{"compound": "O vacancy holding one H in amorphous In-Ga oxide (In:Ga = 1:2)", "method": "HISS", "remark": "a learned potential made the glass; not checked against measurements", "site-to-site variation (standard deviation) of the reaction energy per H, vacancy (q = 0) filled from H2 gas to give the filled vacancy (q = +1), Fermi level at CBM [eV]": 0.38, "site-to-site variation (standard deviation) of the reaction energy per H, vacancy (q = +2) filled from H2 gas to give the filled vacancy (q = +1), Fermi level at CBM [eV]": 0.65}
{"compound": "doubly H-occupied O vacancy in amorphous indium gallium oxide (In/Ga = 2/1)", "method": "HISS", "remark": "a learned potential made the glass; not checked against measurements; only 4 of 8 sites gave a value", "site-to-site variation (standard deviation) of the reaction energy per H, vacancy (q = 0) filled from H2 gas to give the filled vacancy (q = 0), Fermi level at CBM [eV]": 0.28, "site-to-site variation (standard deviation) of the reaction energy per H, vacancy (q = +2) filled from H2 gas to give the filled vacancy (q = 0), Fermi level at CBM [eV]": 0.29}
{"compound": "two H trapped at one O vacancy in amorphous In–Ga–Zn–O with an In:Ga:Zn cation ratio of 3:1:1", "method": "HISS", "remark": "a learned potential made the glass; not checked against measurements", "site-to-site variation (standard deviation) of the reaction energy per H, vacancy (q = 0) filled from H2 gas to give the filled vacancy (q = 0), Fermi level at CBM [eV]": 0.24, "site-to-site variation (standard deviation) of the reaction energy per H, vacancy (q = +2) filled from H2 gas to give the filled vacancy (q = 0), Fermi level at CBM [eV]": 0.39}
{"compound": "two H trapped at one O vacancy in amorphous In–Ga–Zn–O with an In:Ga:Zn cation ratio of 10:1:1", "method": "r2SCAN", "remark": "a learned potential made the glass; not checked against measurements", "site-to-site variation (standard deviation) of the reaction energy per H, vacancy (q = 0) filled from H2 gas to give the filled vacancy (q = 0), Fermi level at CBM [eV]": 0.18, "site-to-site variation (standard deviation) of the reaction energy per H, vacancy (q = +2) filled from H2 gas to give the filled vacancy (q = 0), Fermi level at CBM [eV]": 0.38}
{"compound": "O vacancy holding one H in amorphous In-Ga oxide (In:Ga = 1:1)", "method": "r2SCAN", "remark": "a learned potential made the glass; not checked against measurements", "site-to-site variation (standard deviation) of the reaction energy per H, vacancy (q = 0) filled from H2 gas to give the filled vacancy (q = +1), Fermi level at CBM [eV]": 0.41, "site-to-site variation (standard deviation) of the reaction energy per H, vacancy (q = +2) filled from H2 gas to give the filled vacancy (q = +1), Fermi level at CBM [eV]": 0.49}
{"compound": "O vacancy holding one H in amorphous Ga-Zn oxide (Ga:Zn = 1:5)", "method": "DD-PBE0", "remark": "a learned potential made the glass; not checked against measurements", "site-to-site variation (standard deviation) of the reaction energy per H, vacancy (q = 0) filled from H2 gas to give the filled vacancy (q = +1), Fermi level at CBM [eV]": 0.28, "site-to-site variation (standard deviation) of the reaction energy per H, vacancy (q = +2) filled from H2 gas to give the filled vacancy (q = +1), Fermi level at CBM [eV]": 0.52}
{"compound": "O vacancy holding one H in amorphous In-Ga oxide (In:Ga = 1:5)", "method": "HSE06", "remark": "a learned potential made the glass; not checked against measurements", "site-to-site variation (standard deviation) of the reaction energy per H, vacancy (q = 0) filled from H2 gas to give the filled vacancy (q = +1), Fermi level at CBM [eV]": 0.37, "site-to-site variation (standard deviation) of the reaction energy per H, vacancy (q = +2) filled from H2 gas to give the filled vacancy (q = +1), Fermi level at CBM [eV]": 0.62}
{"compound": "an O vacancy holding one H in amorphous In-Ga-Zn oxide (In:Ga:Zn = 3:2:1)", "method": "DD-PBE0", "remark": "a learned potential made the glass; not checked against measurements", "site-to-site variation (standard deviation) of the reaction energy per H, vacancy (q = 0) filled from H2 gas to give the filled vacancy (q = +1), Fermi level at CBM [eV]": 0.37, "site-to-site variation (standard deviation) of the reaction energy per H, vacancy (q = +2) filled from H2 gas to give the filled vacancy (q = +1), Fermi level at CBM [eV]": 0.32}
{"compound": "substitutional hydrogen on an oxygen site (H_O) in amorphous In2O3", "method": "HSE06 (relaxed in HSE06)", "remark": "a learned potential made the glass; not checked against measurements", "site-to-site variation (standard deviation) of the reaction energy per H, vacancy (q = +2) filled from H2 gas to give the filled vacancy (q = +1), Fermi level at CBM [eV]": 0.35}
{"compound": "an O vacancy holding one H in amorphous InGaZnO4 of low density (4.75 g/cm³)", "method": "r2SCAN", "remark": "a learned potential made the glass; not checked against measurements", "site-to-site variation (standard deviation) of the reaction energy per H, vacancy (q = 0) filled from H2 gas to give the filled vacancy (q = +1), Fermi level at CBM [eV]": 0.45, "site-to-site variation (standard deviation) of the reaction energy per H, vacancy (q = +2) filled from H2 gas to give the filled vacancy (q = +1), Fermi level at CBM [eV]": 0.42}
{"compound": "two H trapped at one O vacancy in amorphous In–Ga–Zn–O with an In:Ga:Zn cation ratio of 1:4:1", "method": "HSE06 (relaxed in HSE06)", "remark": "a learned potential made the glass; not checked against measurements", "site-to-site variation (standard deviation) of the reaction energy per H, vacancy (q = 0) filled from H2 gas to give the filled vacancy (q = 0), Fermi level at CBM [eV]": 0.24, "site-to-site variation (standard deviation) of the reaction energy per H, vacancy (q = +2) filled from H2 gas to give the filled vacancy (q = 0), Fermi level at CBM [eV]": 0.24}
{"compound": "two H trapped at one O vacancy in amorphous In–Ga–Zn–O with an In:Ga:Zn cation ratio of 5:1:6", "method": "r2SCAN", "remark": "a learned potential made the glass; not checked against measurements", "site-to-site variation (standard deviation) of the reaction energy per H, vacancy (q = 0) filled from H2 gas to give the filled vacancy (q = 0), Fermi level at CBM [eV]": 0.18, "site-to-site variation (standard deviation) of the reaction energy per H, vacancy (q = +2) filled from H2 gas to give the filled vacancy (q = 0), Fermi level at CBM [eV]": 0.14}